Formula	Symmetry	Theory	Remark	Electron band mass [m_0]
cubic O3PbTi	Pm-3m	mBJ	doubtful	0.87